Computed values

When AsO$_5$Ta in C2/c is calculated with DFT (r2SCAN), the density is 5.854 g/cm³, the mean distance to the nearest neighbour is 1.754 Å, the lattice constant a is 7.716 Å, the lattice constant b is 7.544 Å, the lattice constant c is 7.522 Å and the β of the conventional cell is 119.5 °.
When Ca$_2$SeTe in P4/mmm is calculated with DFT (PBEsol), the density is 4.185 g/cm³, the mean distance to the nearest neighbour is 3.052 Å, the mean distance from Te to its 6 nearest neighbours is 3.052 Å and the mean distance from Se to its 6 nearest neighbours is 3.052 Å.
When Al$_3$Cd$_2$CrS$_8$ in R$\bar{3}$m is calculated with DFT (PBE), the density is 3.680 g/cm³, the mean distance to the nearest neighbour is 2.449 Å, the lattice constant a is 7.306 Å, the lattice constant c is 17.99 Å, the mean distance from Cr to its 6 nearest neighbours is 2.438 Å and the mean distance from Al to its 6 nearest neighbours is 2.444 Å.
When Co4GeSi3 in Pm is calculated with DFT (PBEsol), the density is 7.005 g/cm³, the mean distance to the nearest neighbour is 2.270 Å, the lattice constant a is 5.313 Å, the lattice constant b is 2.929 Å, the lattice constant c is 5.980 Å and the β of the conventional cell is 90.09 °.
When SSe$_3$Sn$_2$ in R$\bar{3}$m is calculated with DFT (PBE), the density is 5.144 g/cm³, the mean distance to the nearest neighbour is 2.694 Å, the lattice constant a is 7.669 Å, the lattice constant c is 19.25 Å, the mean distance from S to its 3 nearest neighbours is 2.626 Å and the mean distance from Se to its 3 nearest neighbours is 2.744 Å.
We ran DFT (PBEsol) on B$_2$CSiZn in Pmn2$_1$ and found that its density is 3.414 g/cm³, its mean distance to the nearest neighbour is 1.839 Å, its lattice constant a is 2.878 Å, its lattice constant b is 10.86 Å, its lattice constant c is 3.954 Å and its mean distance from Zn to its 2 nearest neighbours is 1.988 Å.
When Ca$_2$MoO$_8$W in I$\bar{4}$ is calculated with DFT (LDA), the density is 5.549 g/cm³, the mean distance to the nearest neighbour is 1.878 Å, the lattice constant a is 5.144 Å, the lattice constant c is 11.04 Å, the mean distance from W to its 4 nearest neighbours is 1.785 Å and the mean distance from Mo to its 4 nearest neighbours is 1.772 Å.
When TaW2ZrSe8 in Pmm2 is calculated with r2SCAN+D3(BJ), the density is 7.996 g/cm³, the mean distance to the nearest neighbour is 2.562 Å, the lattice constant a is 3.416 Å, the lattice constant b is 12.95 Å, the lattice constant c is 5.971 Å and the mean distance from Se to its 3 nearest neighbours is 2.589 Å.
We ran DFT (LDA) on Ca$_2$HfO$_6$Sn in P2$_1$/c and found that its density is 6.493 g/cm³, its mean distance to the nearest neighbour is 2.100 Å, its lattice constant a is 5.463 Å, its lattice constant b is 5.653 Å, its lattice constant c is 9.540 Å and its β of the conventional cell is 124.7 °.
We ran DFT (PBEsol) on Ba$_4$Cl$_3$F$_4$I in I4mm and found that its density is 4.888 g/cm³, its mean distance to the nearest neighbour is 2.853 Å, its lattice constant a is 6.270 Å, its lattice constant c is 14.84 Å, its mean distance from I to its 18 nearest neighbours is 3.794 Å and its mean distance from Cl to its 18 nearest neighbours is 3.742 Å.
When GeN$_2$OPb in Cm is calculated with DFT (PBEsol), the density is 6.527 g/cm³, the mean distance to the nearest neighbour is 1.903 Å, the lattice constant a is 6.043 Å, the lattice constant b is 9.908 Å, the lattice constant c is 5.507 Å and the β of the conventional cell is 91.60 °.
We ran DFT (PBE) on Cl$_5$Cs$_2$FPb$_2$ in Amm2 and found that its density is 4.243 g/cm³, its mean distance to the nearest neighbour is 2.893 Å, its lattice constant a is 5.784 Å, its lattice constant b is 10.41 Å, its lattice constant c is 11.40 Å and its mean distance from F to its 2 nearest neighbours is 2.390 Å.
We ran DFT (PBE) on CoNiPdRuSi$_8$ in R3m and found that its density is 5.299 g/cm³, its mean distance to the nearest neighbour is 2.370 Å, its lattice constant a is 3.887 Å, its lattice constant c is 39.49 Å, its mean distance from Ni to its 8 nearest neighbours is 2.374 Å and its mean distance from Pd to its 8 nearest neighbours is 2.502 Å.
When TaNbP2 in Pc is calculated with DFT (PBEsol), the density is 8.993 g/cm³, the mean distance to the nearest neighbour is 2.513 Å, the lattice constant a is 4.688 Å, the lattice constant b is 4.688 Å, the lattice constant c is 6.111 Å and the β of the conventional cell is 112.5 °.
When In5GaAl2P6As2 in Cm is calculated with DFT (PBE), the density is 4.301 g/cm³, the mean distance to the nearest neighbour is 2.489 Å, the lattice constant a is 27.17 Å, the lattice constant b is 4.125 Å, the lattice constant c is 7.149 Å and the β of the conventional cell is 95.07 °.
When Al$_2$GaIn$_3$N$_6$ in P31m is calculated with DFT (PBEsol), the density is 5.852 g/cm³, the mean distance to the nearest neighbour is 1.960 Å, the lattice constant a is 5.754 Å, the lattice constant c is 5.464 Å, the mean distance from Ga to its 4 nearest neighbours is 2.014 Å and the mean distance from Al to its 4 nearest neighbours is 1.948 Å.
We ran DFT (PBE) on GeO$_8$SnZr$_2$ in I$\bar{4}$2m and found that its density is 6.170 g/cm³, its mean distance to the nearest neighbour is 1.964 Å, its lattice constant a is 5.047 Å, its lattice constant c is 10.60 Å, its mean distance from Zr to its 4 nearest neighbours is 2.057 Å and its mean distance from Sn to its 4 nearest neighbours is 2.201 Å.
We ran DFT (LDA) on CsF$_4$H$_2$K in I422 and found that its density is 3.518 g/cm³, its mean distance to the nearest neighbour is 1.570 Å, its lattice constant a is 5.758 Å, its lattice constant c is 7.117 Å, its mean distance from K to its 8 nearest neighbours is 2.847 Å and its mean distance from Cs to its 8 nearest neighbours is 2.847 Å.
We ran DFT (PBEsol) on Cd$_2$MgO$_5$Zn$_2$ in Cm and found that its density is 5.696 g/cm³, its mean distance to the nearest neighbour is 2.012 Å, its lattice constant a is 11.25 Å, its lattice constant b is 3.344 Å, its lattice constant c is 8.262 Å and its β of the conventional cell is 120.3 °.
We ran DFT (PBE) on GeSn$_3$ in P$\bar{4}$m2 and found that its density is 5.332 g/cm³, its mean distance to the nearest neighbour is 2.760 Å, its mean distance from Ge to its 4 nearest neighbours is 2.730 Å and its mean distance from Sn to its 4 nearest neighbours is 2.810 Å.
We ran DFT (PBE) on Ca$_3$MgSi$_2$ in Pn$\bar{3}$m and found that its density is 1.939 g/cm³, its mean distance to the nearest neighbour is 3.034 Å, its lattice constant a is 7.006 Å, its mean distance from Mg to its 4 nearest neighbours is 3.034 Å and its mean distance from Ca to its 4 nearest neighbours is 3.034 Å.
When Al$_3$InN$_4$ in P6$_3$mc is calculated with DFT (PBEsol), the density is 4.516 g/cm³, the mean distance to the nearest neighbour is 1.928 Å, the lattice constant a is 6.418 Å, the lattice constant c is 5.191 Å, the mean distance from Al to its 4 nearest neighbours is 1.908 Å and the mean distance from In to its 4 nearest neighbours is 2.130 Å.
We ran DFT (PBEsol) on HfZrMn4 in P63mc and found that its density is 9.926 g/cm³, its mean distance to the nearest neighbour is 2.543 Å, its lattice constant a is 4.844 Å, its lattice constant c is 8.059 Å, its mean distance from Zr to its 16 nearest neighbours is 2.887 Å and its mean distance from Hf to its 16 nearest neighbours is 2.887 Å.
When hafnium diboride (HfB$_2$) in Cmmm is calculated with DFT (PBE), the density is 11.14 g/cm³, the mean distance to the nearest neighbour is 2.048 Å and the mean distance from Hf to its 12 nearest neighbours is 2.516 Å. As measured, HfB2 (hexagonal, P6/mmm) has a density of 11.19 g/cm³ (theoretical density).
When Ag$_4$InLa$_2$Mg in P4/mmm is calculated with DFT (r2SCAN), the density is 7.486 g/cm³, the mean distance to the nearest neighbour is 3.118 Å, the mean distance from In to its 8 nearest neighbours is 3.143 Å and the mean distance from Mg to its 8 nearest neighbours is 3.110 Å.
We ran DFT (PBEsol) on In$_2$Sc$_2$GaAlN$_6$ in Cm and found that its density is 5.173 g/cm³, its mean distance to the nearest neighbour is 1.996 Å, its lattice constant a is 12.20 Å, its lattice constant b is 3.395 Å, its lattice constant c is 7.950 Å and its β of the conventional cell is 102.8 °.
When CoNiPtSi₆ in Imm2 is calculated with DFT (PBEsol), the density is 6.478 g/cm³, the mean distance to the nearest neighbour is 2.326 Å, the lattice constant a is 3.844 Å, the lattice constant b is 5.570 Å, the lattice constant c is 11.52 Å and the mean distance from Ni to its 8 nearest neighbours is 2.344 Å.
We ran DFT (PBEsol) on CaN$_4$Sr$_3$Zn$_2$ in Amm2 and found that its density is 4.528 g/cm³, its mean distance to the nearest neighbour is 2.084 Å, its lattice constant a is 5.328 Å, its lattice constant b is 5.335 Å, its lattice constant c is 12.64 Å and its mean distance from Ca to its 5 nearest neighbours is 2.616 Å.
When BiGe$_2$Sb$_2$ScTe$_8$ in R3m is calculated with rev-vdW-DF2, the density is 6.309 g/cm³, the mean distance to the nearest neighbour is 2.952 Å, the lattice constant a is 4.266 Å, the lattice constant c is 83.33 Å, the mean distance from Bi to its 6 nearest neighbours is 3.154 Å and the mean distance from Sc to its 6 nearest neighbours is 2.961 Å.
We ran DFT (PBE) on FeGa2F9 in P-3m1 and found that its density is 3.542 g/cm³, its mean distance to the nearest neighbour is 1.919 Å, its lattice constant a is 5.450 Å, its lattice constant c is 6.676 Å and its mean distance from Ga to its 6 nearest neighbours is 1.917 Å.
We ran r2SCAN+D3(BJ) on Hf$_3$SSe$_3$Te$_4$Zr in Cm and found that its density is 6.935 g/cm³, its mean distance to the nearest neighbour is 2.706 Å, its lattice constant a is 27.01 Å, its lattice constant b is 3.846 Å, its lattice constant c is 6.648 Å and its β of the conventional cell is 102.9 °.
When C$_3$MoSi$_3$W$_5$ in P31m is calculated with DFT (PBEsol), the density is 12.66 g/cm³, the mean distance to the nearest neighbour is 2.282 Å, the lattice constant a is 5.139 Å, the lattice constant c is 6.508 Å, the mean distance from Mo to its 3 nearest neighbours is 2.220 Å and the mean distance from W to its 3 nearest neighbours is 2.204 Å.